Calculated properties

Task: estimate the optPBE-vdW result for the neutral Va_{Mo} defect (next to 2 Mo and 6 V) in Mo3V2 in R-3m, #166 (35 atoms per supercell).
Answer: near-Fermi-level density of states (DOS, window half-width ≈ 0.4 eV) 0.802 states/eV per atom

Task: estimate the r2SCAN result for the neutral Tl_{Tc} defect in TcTl2Cl6 in Fm-3m, #225 (36 atoms per supercell).
Answer: near-Fermi-level density of states (DOS, window half-width ≈ 0.4 eV) 0.652 states/eV per atom

Q: What does HSE06+D3(BJ) give for TaNbWVS8 in Pmm2?
A: The near-Fermi-level density of states (DOS, window half-width ≈ 0.4 eV) is 0.135 states/eV per atom and the largest local magnetic moment (spin contribution) is 1.486 μ_B.

Task: estimate the HSE06 result for ordered W5Ge0.5Si2.5 in C2, #5.
Answer: near-Fermi-level density of states (DOS, window half-width ≈ 0.4 eV) 0.446 states/eV per atom

Task: estimate the vdW-DF-cx result for the neutral Va_{Ta} defect (site 1 of 3) in MoTa3Si2C6 in P3m1, #156 (48 atoms per supercell).
Answer: near-Fermi-level density of states (DOS, window half-width ≈ 0.4 eV) 0.403 states/eV per atom

Task: estimate the PBEsol result for Co4V3HfSi4 in Pm, #6.
Answer: near-Fermi-level density of states (DOS, window half-width ≈ 0.4 eV) 0.775 states/eV per atom and mixing enthalpy with respect to Pnma HfCoSi and Pnma VCoSi 17.09 meV per atom

Task: estimate the PBEsol result for Al2Co4NbTi in P-4m2, #115.
Answer: near-Fermi-level density of states (DOS, window half-width ≈ 0.4 eV) 0.834 states/eV per atom

Task: estimate the optB88-vdW result for the neutral La_{i} defect in Al3ZnAg4La2 in C222, #21 (30 atoms per supercell).
Answer: near-Fermi-level density of states (DOS, window half-width ≈ 0.4 eV) 0.555 states/eV per atom

Task: estimate the r2SCAN result for the neutral Va_{Pd} defect (site 3 of 4) in Pd9Cr2Sc in P4/mmm, #123 (48 atoms per supercell) (remark: not the ground state).
Answer: near-Fermi-level density of states (DOS, window half-width ≈ 0.4 eV) 0.974 states/eV per atom, DOS spin polarization near EF 36.40 % and largest local magnetic moment (spin contribution) 3.523 μ_B

Task: estimate the rev-vdW-DF2 result for the Pt_{Pd} defect in Ni3PdGeSi in P3m1, #156 (site fraction 1/6).
Answer: near-Fermi-level density of states (DOS, window half-width ≈ 0.4 eV) 0.507 states/eV per atom

Q: What does HSE06 give for the Ta_{Nb} defect in BiPd9Nb2 in P4/mmm, #123 (site fraction 1/4)?
A: The near-Fermi-level density of states (DOS, window half-width ≈ 0.4 eV) is 0.424 states/eV per atom.

Q: What does r2SCAN give for the Si_{P} defect in Ag4CaP2 in Cmmm, #65 (doped with 25% silicon)?
A: The near-Fermi-level density of states (DOS, window half-width ≈ 0.4 eV) is 0.229 states/eV per atom.

Task: estimate the HSE06 result for Ni6TiGe in P4/mmm, #123.
Answer: near-Fermi-level density of states (DOS, window half-width ≈ 0.4 eV) 0.264 states/eV per atom

Q: What does HSEsol give for NbHf6C4N3 in Cm, #8?
A: The near-Fermi-level density of states (DOS, window half-width ≈ 0.4 eV) is 0.174 states/eV per atom.

Q: What does BEEF-vdW give for the neutral H_{i} defect in Ti2HfN3 in P-1, #2 (24 atoms per supercell)?
A: The near-Fermi-level density of states (DOS, window half-width ≈ 0.4 eV) is 0.405 states/eV per atom.

Q: What does MS-PBEl give for a neutral Zr vacancy (3-fold site) in Zr4AlN2 in Cmcm (28-atom cell)?
A: The near-Fermi-level density of states (DOS, window half-width ≈ 0.4 eV) is 0.394 states/eV per atom.

Q: What does HSE06 give for the O_{N} defect (next to 6 Mo) in AlMoTiN in P-3m1, #164 (site fraction 1/8)?
A: The near-Fermi-level density of states (DOS, window half-width ≈ 0.4 eV) is 0.329 states/eV per atom.

Task: estimate the PBEsol result for the neutral Va_{Ga} defect (site 2 of 6) in Ga6N5As in Cm, #8 (24 atoms per supercell) (remark: doubtful: a label or description may not fit the structure that was computed).
Answer: near-Fermi-level density of states (DOS, window half-width ≈ 0.4 eV) 0.195 states/eV per atom

Task: estimate the MGGAC result for AlMn in P4/mmm, #123.
Answer: near-Fermi-level density of states (DOS, window half-width ≈ 0.4 eV) 0.531 states/eV per atom, DOS spin polarization near EF -43.45 % and largest local magnetic moment (spin contribution) 2.784 μ_B
Experimentally, AlMn (τ, P4/mmm) has an ordered moment of 1.94 μB (for Mn).

Q: What does PBEsol give for the neutral Zr_{Hf} defect in ordered Hf0.5Zr0.5In0.5Al0.5 in P4mm, #99 (32 atoms per supercell)?
A: The near-Fermi-level density of states (DOS, window half-width ≈ 0.4 eV) is 0.664 states/eV per atom.

Task: estimate the HSE06 result for the neutral Hf_{i} defect in CuHfSc in I4mm, #107 (27 atoms per supercell).
Answer: near-Fermi-level density of states (DOS, window half-width ≈ 0.4 eV) 0.732 states/eV per atom

Q: What does HSE06 give for Sn5In3Pt4Rh2 in Pm, #6?
A: The near-Fermi-level density of states (DOS, window half-width ≈ 0.4 eV) is 0.299 states/eV per atom and the mixing enthalpy with respect to R-3m RhPt2Sn4 and R-3m RhPt2In4 is -28.61 meV per atom.

Q: What does HSE06 give for Sn substituting for Sb in Ba2NiSbO6 in Fm-3m (1 in 4)?
A: The near-Fermi-level density of states (DOS, window half-width ≈ 0.4 eV) is 0.121 states/eV per atom.

Q: What does PBEsol give for Rh substituting for Co in TaIrCo4 in F-43m (1 in 16)?
A: The near-Fermi-level density of states (DOS, window half-width ≈ 0.4 eV) is 1.371 states/eV per atom, the DOS spin polarization near EF is -44.88 %, the net magnetic moment of the simulation cell (spin only) is 19.47 μ_B and the largest local magnetic moment (spin contribution) is 1.311 μ_B.